Simulation summary

HF attack on a SiH2(GeH3)-OH cluster representing SiGe with Si–O bond rupture in aqueous medium, 3 added explicit waters, c(etchant) = 1 mol/L, along the associative path by PBE0-D3(BJ)/SMD//B3LYP-D4 (remark: this method missed its lab check; the change with temperature is unreliable) → log10 of the Eyring rate per bond in s⁻¹ (80 °C, 1 mol/L of etchant) 3.2
aqueous cleavage of the Ge-Ge bond of GeH-Ge at a corner of a ten-atom cage cut from germanium and capped with H, as on a (111) face (a cluster model of germanium) by F⁻, direct reaction in 1 M etchant without forming an adduct, 3 extra explicit solvent waters by PBE0-D3(BJ)/SMD//B3LYP-D4 (remark: this method missed its lab check; the change with temperature is unreliable; ωB97M-V's barriers for Ge and SiGe are far above those from measured etch rates) → log10 of the Eyring rate per bond in s⁻¹ (80 °C, 1 mol/L of etchant) -13.5
the aqueous cleavage of the Si-Si bond of SiH(SiH3)F-SiH3 (a cluster model of silicon) by OH⁻, 3 further explicit waters, etchant at 1 mol/L, associative path by DLPNO-CCSD(T)/CBS//B3LYP-D4 plus ωB97M-V/SMD solvation (remark: this method missed its lab check) → log10 of the Eyring rate per bond in s⁻¹ (25 °C, 1 mol/L of etchant) 5.9
Si-N bond breaking by aqueous N(CH3)4⁺/OH⁻ etchant in the Si nitride model cluster Si(NHSiH3)(NH2)2-NHSiH3, 3 extra explicit H2O, [preassociated etchant] = 1 M, associative mechanism by ωB97M-V/C-PCM//B3LYP-D4 (remark: this method missed its lab check; the change with temperature is unreliable; ωB97M-V's Si-N barriers are far below those from measured etch rates) → log10 of the Eyring rate per bond in s⁻¹ (80 °C, 1 mol/L of preassociated etchant) 1.2
aqueous cleavage of the In-O bond of In(OH)2(H2O)-OZn(OH)(H2O)2 (a cluster model of an oxide of In, Ga, Zn or Sn, such as IGZO or ITO) by HF with H3O⁺, extra explicit H2O: 3, etchant: 1 mol/L, preassociated, pathway: metal binds incoming ligand first by ωB97M-V/SMD//B3LYP-D4 (remark: this method missed its lab check; the change with temperature is unreliable; the metal has fewer neighbors than in many solids, so may react far more easily than its film; the metal may hold too few waters; ωB97M-V's barriers on metals are below measured ones; forms with a further bridge, which can be much lower, were left out) → log10 of the Eyring rate per bond in s⁻¹ (80 °C, 1 mol/L of preassociated etchant) 5.5
H3PO4 attack on a SiF3-N(CH3)2 cluster representing SiCN with Si–N bond rupture in aqueous medium, 3 added explicit waters, c(etchant) = 1 mol/L, along the associative path by PBE0-D3(BJ)/SMD//B3LYP-D4 (remark: this method missed its lab check; the change with temperature is unreliable; another path, with a much lower barrier, may be taken instead; rough, as its top isn't a saddle; ωB97M-V's Si-N barriers are far below those from measured etch rates) → log10 of the Eyring rate per bond in s⁻¹ (80 °C, 1 mol/L of etchant) 3.7, log10 of the Eyring rate per bond in s⁻¹ (160 °C, 1 mol/L of etchant) 5.6
the aqueous cleavage of the Si-Si bond of SiF3-SiH2BH3⁻ (a cluster model of boron-doped silicon) by OH⁻, 3 further explicit waters, etchant at 1 mol/L, associative path by LC-ωPBE-D3(BJ)/SMD//B3LYP-D4 (remark: this method missed its lab check; the change with temperature is unreliable; continuum solvation is poor at so high a charge) → log10 of the Eyring rate per bond in s⁻¹ (80 °C, 1 mol/L of etchant) -7.8
Ge-Ge bond cleavage by HF in the germanium cluster model GeH2(GeH3)-GeH3 in water, direct reaction in 1 M etchant without forming an adduct, 2 extra explicit solvent waters by PBE0-D3(BJ)/SMD//B3LYP-D4 (remark: this method missed its lab check; the change with temperature is unreliable; ωB97M-V's barriers for Ge and SiGe are far above those from measured etch rates) → log10 of the Eyring rate per bond in s⁻¹ (80 °C, 1 mol/L of etchant) -13.8
the aqueous cleavage of the Ti-N bond of TiF3-NHTi(OH)3 (a cluster model of the oxidised surface of a nitride of Ti) by HF, 3 further explicit waters, etchant at 1 mol/L, a path on which the metal first binds the new group by PBE0-D3(BJ)/SMD//B3LYP-D4 (remark: this method missed its lab check; the change with temperature is unreliable; the metal has fewer neighbors than in many solids, so may react far more easily than its film; the metal may hold too few waters; ωB97M-V's barriers on metals are below measured ones; forms with a further bridge, which can be much lower, were left out) → log10 of the Eyring rate per bond in s⁻¹ (80 °C, 1 mol/L of etchant) 7.3
neutral Si–N hydrolysis of SiF3-N(SiH3)2 (Si3N4 cluster model) in water, in neat water with 6 additional explicit waters, associative route by r2SCAN-D4/SMD//B3LYP-D4 (remark: this method missed its lab check; the change with temperature is unreliable; the vibrations don't confirm a saddle; ωB97M-V's Si-N barriers are far below those from measured etch rates) → log10 of the Eyring rate per bond in s⁻¹ (80 °C, in pure water) 6.3, log10 of the Eyring rate per bond in s⁻¹ (160 °C, in pure water) 5.9
aqueous-phase F⁻ attack that cleaves the Si–N bond of the SiN_x model cluster Si(NH2)2(OH)-NHSiH3, 2 added explicit waters, c(etchant) = 1 mol/L, along the associative path by r2SCAN-D4/SMD//B3LYP-D4 (remark: this method missed its lab check; the change with temperature is unreliable; ωB97M-V's Si-N barriers are far below those from measured etch rates) → log10 of the Eyring rate per bond in s⁻¹ (80 °C, 1 mol/L of etchant) 3.6
aqueous H2O2/F⁻ oxidation of the Si-H bond, with SiH2(SiH3)-H as a cluster model of silicon, extra explicit H2O: 3, etchant: 1 M and preassociated, oxidation: multistep by DLPNO-CCSD(T)/CBS//B3LYP-D4 plus ωB97M-V/SMD solvation (remark: this method missed its lab check; the change with temperature is unreliable) → log10 of the Eyring rate per bond in s⁻¹ (80 °C, 1 mol/L of preassociated etchant) -5.9
B–O bond cleavage in B(OH)2-OSi(OH)3 (a borosilicate glass cluster model) by HF2⁻ in aqueous solution, 4 added explicit waters, c(etchant) = 1 mol/L, along the associative path by LC-ωPBE-D3(BJ)/SMD//B3LYP-D4 (remark: this method missed its lab check; the change with temperature is unreliable) → log10 of the Eyring rate per bond in s⁻¹ (80 °C, 1 mol/L of etchant) 5.0
aqueous oxidation of the Si-H bond of Si(OH)3-H by peracetic acid with HF, extra explicit H2O: 3, etchant: 1 M and preassociated, oxidation: multistep by ωB97M-V/C-PCM//B3LYP-D4 (remark: this method missed its lab check; the change with temperature is unreliable) → log10 of the Eyring rate per bond in s⁻¹ (80 °C, 1 mol/L of preassociated etchant) -4.8